First-principles data

PET-MAD-S 1.6+D3(BJ) (machine-learned potential) run on RbSnBr3 in Pm-3m, -1% biaxial strain in the (111) plane finished: strain-induced change in total energy = 0.531 meV/atom, average in-plane stress (tensile positive) = -0.225 GPa
PET-OMat-S+D3(BJ) (machine-learned potential) run on LaScAl2O6 in Imm2, +3% biaxial strain in the (010) plane finished: strain-induced change in total energy = 19.91 meV/atom, average in-plane stress (tensile positive) = 9.888 GPa
PBEsol run on Li2MgPb in P6_3/mmc, +1.2% biaxial strain in the (10-10) plane finished: strain-induced change in total energy = 1.039 meV/atom, average in-plane stress (tensile positive) = 0.691 GPa
PET-MAD-S 1.6 (machine-learned potential) run on PbFCl-type BaFI, -1.5% uniaxial strain along [110] finished: strain-induced change in total energy = 0.792 meV/atom, σ (uniaxial, tension positive) = -0.591 GPa
PET-OMat-S (machine-learned potential) run on Ta5Ti2Ru7 in P4/mmm, +0.75% biaxial strain in the (001) plane finished: strain-induced change in total energy = 1.456 meV/atom, average in-plane stress (tensile positive) = 1.952 GPa
PET-OMat-S (machine-learned potential) run on TiN, +1.5% biaxial strain in the (001) plane, other dimensions held finished: strain-induced change in total energy = 8.862 meV/atom, average in-plane stress (tensile positive) = 9.358 GPa
PET-OMAD-S (machine-learned potential) run on In3Sb in Pmm2, -3.6% biaxial strain in the (100) plane, other dimensions held (remark: doubtful: it relaxed to a cell whose proportions differ from the given one's by over 8%) finished: strain-induced change in total energy = 21.52 meV/atom, average in-plane stress (tensile positive) = -4.071 GPa
Stillinger-Weber (force field) run on ordered ZnS0.5Se0.5 in P3m1, +1% biaxial strain in the (0001) plane finished: strain-induced change in total energy = 1.743 meV/atom, average in-plane stress (tensile positive) = 1.303 GPa
PET-OMat-S (machine-learned potential) run on InGa3O6 in R3, +2.4% biaxial strain in the (0001) plane, other dimensions held finished: strain-induced change in total energy = 16.90 meV/atom, average in-plane stress (tensile positive) = 9.872 GPa
LDA run on GaAlO3 in R32, +1.5% biaxial strain in the (0001) plane, other dimensions held finished: strain-induced change in total energy = 8.073 meV/atom, average in-plane stress (tensile positive) = 9.230 GPa
PET-MAD-S 1.6 (machine-learned potential) run on SrPbGeO4 in P2_12_12_1, +1.5% biaxial strain in the (010) plane finished: strain-induced change in total energy = 3.100 meV/atom, average in-plane stress (tensile positive) = 2.067 GPa
GFN1-xTB (tight binding) run on CuPt-ordered Ga0.5Al0.5As, +1.2% uniaxial strain along [0001] finished: strain-induced change in total energy = 0.964 meV/atom, σ (uniaxial, tension positive) = 1.117 GPa
PBEsol run on cristobalite-type BAsO4, +0.75% biaxial strain in the (110) plane finished: strain-induced change in total energy = 0.338 meV/atom, average in-plane stress (tensile positive) = 0.933 GPa
PET-OMAD-S (machine-learned potential) run on MoReS4, two-dimensional structure, -0.8% biaxial strain in its plane finished: strain-induced change in total energy = 1.433 meV/atom, avg. in-plane σ2D (tension > 0) = -1.046 N/m
GFN1-xTB (tight binding) run on ordered Sn0.375Si0.625 in R3m, +2.4% biaxial strain in the (0001) plane finished: strain-induced change in total energy = 9.551 meV/atom, average in-plane stress (tensile positive) = 2.460 GPa
rigid-ion Morse (force field) run on Li2CaGeO4 in I-42m, -1.5% biaxial strain in the (001) plane, other dimensions held finished: strain-induced change in total energy = 5.361 meV/atom, average in-plane stress (tensile positive) = -5.446 GPa
PET-MAD-S 1.6 (machine-learned potential) run on Mg2ZnO3 in Immm, +2% biaxial strain in the (010) plane, other dimensions held finished: strain-induced change in total energy = 8.201 meV/atom, average in-plane stress (tensile positive) = 6.576 GPa
PBEsol run on TiNbN2 in P4/mmm, -0.8% uniaxial strain along [001] finished: strain-induced change in total energy = 1.297 meV/atom, σ (uniaxial, tension positive) = -5.101 GPa
MACE-MPA-0 (machine-learned potential) run on GeBiSbTe4 in R3m, -1% biaxial strain in the (0001) plane finished: strain-induced change in total energy = 0.860 meV/atom, average in-plane stress (tensile positive) = -0.441 GPa
MACE-MPA-0 (machine-learned potential) run on Au2AgSn in Amm2, +1.5% uniaxial strain along [001] finished: strain-induced change in total energy = 0.313 meV/atom, σ (uniaxial, tension positive) = 0.307 GPa
CHGNet 0.3.0 (machine-learned potential) run on MnFePtCo in P4mm, -4.5% uniaxial strain along [001], other dimensions held finished: strain-induced change in total energy = 11.74 meV/atom, σ (uniaxial, tension positive) = -5.945 GPa
PET-OMAD-S (machine-learned potential) run on LiAlW2O8 in P2, -0.75% biaxial strain in the (100) plane finished: strain-induced change in total energy = 0.993 meV/atom, average in-plane stress (tensile positive) = -2.121 GPa
PET-OMat-S (machine-learned potential) run on ordered In0.8Ga0.2P in Imm2, -1.5% uniaxial strain along [001] finished: strain-induced change in total energy = 1.060 meV/atom, σ (uniaxial, tension positive) = -0.875 GPa
PBEsol run on Ruddlesden-Popper Ba2ZrO4 in I4/mmm, +3% uniaxial strain along [110] finished: strain-induced change in total energy = 7.096 meV/atom, σ (uniaxial, tension positive) = 4.593 GPa